[r2SCAN+D3(BJ)] BaPb2Br5Cl (No. 8) (remark: doubtful: it includes the strain energy of another functional's geometry): energy of formation = -1.8 eV per atom
[MS0] CsBi2F7 (No. 65), at a pressure of 5 GPa: computed smallest direct gap = 3.935 eV
[GGA-PBEsol] CaMnS2O8 (No. 12) (remark: doubtful): hole mass (harmonic mean over directions) = 3.603 m_e
[PET-MAD-S 1.6 (machine-learned potential)] Al2B5N6P (No. 160) (remark: without LO-TO splitting): top optical phonon = 1211 cm⁻¹
[PBEsol+DMFT] TiZr3N4 (No. 47): largest lasting moment of a d shell in the paramagnet = 0.114 μB, largest instantaneous moment of a d shell = 1.431 μB, mass enhancement of the quasiparticles = 1.095
[GGA-PBEsol] CaRu2BGe2 (P4/mmm): density = 7.091 g/cm³, mean distance to the nearest neighbour = 2.312 Å, lattice constant a = 4.128 Å, lattice constant c = 5.475 Å, mean distance from the Ca site to its 2 nearest neighbours = 2.737 Å
[PBEsol+D3(BJ)-ATM] AlIn3O4 (Amm2): highest zone-centre vibration of the computed cell = 644.8 cm⁻¹, energy of mixing from InO and AlO in the I4/mmm structure = -20.35 meV/atom
[AM05] MoRu5 (P-62m): volume = 14 Å³ per atom
[GGA-PBEsol] LuRhH6 (No. 166) (remark: doubtful): mean electron mass = 0.50 electron masses
[GGA-PBEsol] SrCaIr2Si2 (No. 99): elastic constant C33 = 31.20 GPa, elastic constant C44 = 39.73 GPa, Drude plasma energy (mean over directions) = 3.691 eV, Drude plasma energy (in the basal plane) = 3.374 eV, Drude plasma energy (along c) = 4.254 eV, resistivity times mean free path, ρλ (mean over directions) = 15.73 10⁻¹⁶ Ω m²
[r²SCAN] Nb3Rh (Fm-3m): density of states within about 0.2 eV of the Fermi level = 0.602 states/eV per atom, mean Fermi velocity = 3.907 10⁵ m/s, Drude plasma energy (mean over directions) = 4.320 eV, resistivity times mean free path, ρλ (mean over directions) = 13.05 10⁻¹⁶ Ω m²
[DFT-LDA] TiPd2 (No. 71) (remark: doubtful: it relaxed to a cell whose proportions differ from the given one's by over 8%): volume = 14 Å³ per atom
[PBEsol+SOC] Ni4Ag (No. 166), same cell size and shape as Pd4Ag: density of states within about 0.2 eV of the Fermi level = 1.872 states/eV per atom, largest spin moment on one atom = 0.708 μB, largest orbital moment on one atom, in size = 0.080 μB
[DD-r2SCANH] Zn3In2O6 (R3m): computed smallest direct gap = 3.041 eV [measured: Zn3In2O6 (lamellar, wurtzite-type ZnO slabs interspersed with InO3 lamella, R-3m): band gap 2.6 eV]
[HSE12] YZnGa (No. 186): lowest optical phonon at the zone centre (negative if imaginary) = 113.5 cm⁻¹
[r²SCAN] Ag2SnSTe2 (P3m1): volume = 24 Å³ per atom